m-zirconium oxide, N$_{O}$–Hf$_{Zr}$ complex, charge 0, spin 1/2, on the O site with 3 Zr at a mean 2.09 Å, about C1 symmetry, nucleus: N with 1 Hf at 2.11 Å and 2 Zr at 2.12 to 2.20 Å, part of the defect and with the most spin / HSE06 (remark: this charge is never the stable one) / ¹⁴N principal hyperfine coupling constant (smallest in magnitude): -19.7 MHz / ¹⁴N principal hyperfine coupling constant (middle by magnitude): -20.6 MHz / principal ¹⁴N hyperfine coupling constant of largest magnitude: 88.0 MHz / core-polarization correction to the ¹⁴N Fermi-contact hyperfine coupling: -36.4 MHz
2H-aluminium nitride, Ir$_{Al}$ center, charge -2, spin 1, about C3v symmetry, nucleus: N with 3 Al at 1.84 Å and 1 Ir at 2.03 Å, 2.03 Å from the atom with the most spin / HSE06 / ¹⁴N principal hyperfine coupling constant (smallest in magnitude): -2.91 MHz / ¹⁴N principal hyperfine coupling constant (middle by magnitude): 3.22 MHz / principal ¹⁴N hyperfine coupling constant of largest magnitude: 3.22 MHz / core-polarization correction to the ¹⁴N Fermi-contact hyperfine coupling: -2.75 MHz
wurtzite gallium(III) nitride (space group P6$_3$mc), Sc$_{Ga}$–Mn$_{Ga}$ complex, charge 0, spin 2, about Cs symmetry, nucleus: N with 3 Ga at 1.95 Å and 1 Mn at 2.04 Å, 2.04 Å from the atom with the most spin / HSE06 / ¹⁴N principal hyperfine coupling constant (smallest in magnitude): 2.90 MHz / ¹⁴N principal hyperfine coupling constant (middle by magnitude): 3.83 MHz / principal ¹⁴N hyperfine coupling constant of largest magnitude: 5.54 MHz / core-polarization correction to the ¹⁴N Fermi-contact hyperfine coupling: -0.56 MHz